Calculated properties

| compound | space group | system | theory | remark | formation energy [eV] |
|---|---|---|---|---|---|
| C1 Hf1 N2 Zr2 | P-3m1 | neutral N-on-C antisite, 24-atom cell, from the pure elements | DFT (PBE) | doubtful: it includes the strain energy of another functional's geometry | -1.61 |
| Al2 Ga1 Li3 O6 | C2/m | neutral O monovacancy (site 2 of 2), 48-atom cell, from the pure elements | r2SCAN meta-GGA | - | 6.42 |
| ordered Mg$_{0.5}$Zn$_{0.5}$S$_{0.5}$Se$_{0.5}$ | P3m1 | neutral Mg self-interstitial, 36-atom cell, from the pure elements | PBE+D3(BJ) | doubtful: it includes the strain energy of another functional's geometry | 1.01 |
| ordered Mo$_{0.5}$W$_{0.5}$STe | P-6m2 | neutral H in an interstitial position, under -0.75% of biaxial strain in the (0001) plane (on the ordered crystal's own axes), 24-atom cell, from the pure elements | optB88-vdW | doubtful: it includes the strain energy of another functional's geometry | 0.23 |
| Nb2CN | P-3m1 | neutral C-on-N antisite, 36-atom cell, from the pure elements | DFT (PBEsol) | - | 1.82 |
| Cd1 Hg5 Te6 | P31m | neutral Hg-on-Te antisite (site 2 of 3), 36-atom cell, from the pure elements | PET-OMAD-S (machine-learned potential) | - | 1.32 |
| Cd1 Cl1 H1 O1 | P6$_3$mc | neutral Cd self-interstitial, 32-atom cell, from the pure elements | DFT (PBE) | doubtful: it includes the strain energy of another functional's geometry | 2.74 |
| In2AlGaO6 | R3 | neutral Ga-on-In antisite (site 2 of 2), 40-atom cell, from the pure elements | DFT (PBE) | doubtful: it includes the strain energy of another functional's geometry | -0.79 |
| Hf3ZrC4 | Pmmm | neutral Hf vacancy (site 1 of 2), 32-atom cell, from the pure elements | PET-OMAD-S (machine-learned potential) | - | 9.26 |
| As1 Ga3 P1 Sb1 | Imm2 | neutral Ga monovacancy (next to 2 As and 2 P), 30-atom cell, from the pure elements | PET-OMAD-S (machine-learned potential) | - | 2.99 |
| PdAuAg6 | P4/mmm | neutral Pd-on-Au antisite, 32-atom cell, from the pure elements | WC | doubtful: it includes the strain energy of another functional's geometry | 0.01 |
| argentous oxide (Ag$_2$O) | P4$_2$/nnm | neutral O self-interstitial, under +1.5% of biaxial strain in the (001) plane, 24-atom cell, Ag-rich | r2SCAN+D4 | doubtful: it includes the strain energy of another functional's geometry | 1.27 |
| Li3In | I4/mmm | neutral In vacancy, 32-atom cell, Li-rich | r2SCAN meta-GGA | - | 0.25 |
| zinc-blende GaSb | F-43m | neutral Ga-on-Sb antisite, 32-atom cell, Sb-rich | r2SCAN meta-GGA | doubtful | 1.41 |
| wurtzite aluminium nitride | - | neutral Al self-interstitial, 36-atom cell, Al-rich | DFT (PBE) | doubtful: it includes the strain energy of another functional's geometry | 10.21 |
| half-Heusler MgPtSb | F-43m | neutral Mg vacancy, 24-atom cell, from the pure elements | DFT (PBE) | - | 2.16 |
| TlAlPAs | P3m1 | neutral Tl interstitial, 36-atom cell, from the pure elements | DFT-LDA | doubtful: it includes the strain energy of another functional's geometry | 2.09 |
| Ge2 Si1 | P-1 | neutral Si monovacancy (next to 4 Ge), 24-atom cell, Ge-rich | PBE+rVV10L | doubtful: it includes the strain energy of another functional's geometry | 2.02 |
| K1 O8 Rb2 Ta1 | I-42m | neutral O monovacancy (site 2 of 2), 24-atom cell, from the pure elements | MACE-MPA-0+D3(BJ) (machine-learned potential) | - | 0.22 |
| Mo3 N4 V1 | P-3m1 | neutral Mo monovacancy (site 1 of 2), 32-atom cell, from the pure elements | vdW-DF | doubtful: it includes the strain energy of another functional's geometry | 0.78 |
| potassium bismuth disulfide (KBiS$_2$) | R-3m | neutral Ar in an interstitial position, 28-atom cell, from the pure elements | DFT (PBEsol) | - | 2.21 |
| delta-AuSn | - | neutral B in an interstitial position, 32-atom cell, Au-rich | DFT (PBE) | - | 2.66 |
| Nb4Se7Te | P3m1 | neutral Se vacancy (site 5 of 7), 36-atom cell, from the pure elements | PW91 | doubtful: it includes the strain energy of another functional's geometry | 2.21 |
| C1 N2 Nb3 | P-6m2 | neutral C monovacancy, 24-atom cell, from the pure elements | DFT (PBEsol) | - | 1.99 |